DFT results

compound	symmetry	case	method	remark	⟨dNN⟩ [Å]	slab thickness between the outermost nuclei [Å]	minimum interatomic distance [Å]
monoclinic FeTi2S2Se2(110) surface	C2/m	9.7 Å thick	PBEsol	doubtful	2.293	8.823	2.130
tetragonal InGaAl2N4(100) surface	I-4	9.2 Å thick	PBE	-	1.885	8.392	1.489
orthorhombic LaTiSi2(110) surface	Pmn21	10.1 Å thick	PBEsol	-	2.574	9.194	2.383
antifluorite K2Te(111) surface	-	14.3 Å thick	r2SCAN	-	3.529	11.70	3.516
hexagonal InGa3C3(11-20) surface	P-6m2	8.6 Å thick	PBEsol	-	2.004	7.303	1.908
rhombohedral ordered Ga0.5Al1.5O3(11-20) surface	R-3	4.8 Å thick	PBEsol	-	1.761	4.105	1.697
tetragonal Pb2SnTiO6(100) surface	I4/m	8.5 Å thick	PBE	-	2.057	8.039	1.743
CdSnP2	R3m	(11-20) surface, 4.2 Å film	PBE	-	2.476	2.940	2.449
orthorhombic ZrTa2Si6(001) surface	C222	6.7 Å thick	PBE	-	2.595	4.580	2.558
KAuS	Cmcm	(100) surface, 12.5 Å film	r2SCAN	-	2.608	9.638	2.318
hexagonal WCu5(10-10) surface	P6322	7.8 Å thick	PBE	-	2.490	6.686	2.462
rhombohedral WTiC2(10-10) surface	R-3m	3.5 Å thick	PBE	-	2.050	2.556	2.008
RbLaO2	R-3m	(11-20) surface, 5.6 Å film	PBE	-	2.480	3.992	2.259
KF	Fm-3m	(110) surface, 5.6 Å film	PBEsol	-	2.587	3.586	2.580
stishovite (SiO2)	-	(100) slab, 4.2 Å thick	PBE	-	1.704	3.889	1.698
trigonal Al2Cu(0001) surface	P-3m1	18.7 Å thick	PBE	-	2.606	16.72	2.584
hexagonal FeBC(10-10) surface	P63mc	7.1 Å thick	PBE	-	1.744	6.203	1.507
rock salt BaSe(001) surface	Fm-3m	16.7 Å thick	r2SCAN	-	3.278	13.23	3.250
antifluorite Mg2Sn(110) surface	Fm-3m	14.3 Å thick	PBEsol	-	2.890	12.17	2.850
rhombohedral InGaAsSb(11-20) surface	R3m	8.5 Å thick	LDA	-	2.538	7.576	2.438
orthorhombic ordered NiGe0.5Si0.5(110) surface	Pmm2	4.5 Å thick	PBEsol	-	2.333	2.647	2.300
RuCo2	C2/m	(001) surface, 11.4 Å film	PBEsol	-	2.444	10.66	2.405
AuCuFe2Bi2	P-4m2	(001) surface, 22.7 Å film	PBE	-	2.719	20.39	2.634
tetragonal SrAgCoAs2(100) surface	P4/nmm	4.4 Å thick	PBE	-	2.551	2.894	2.282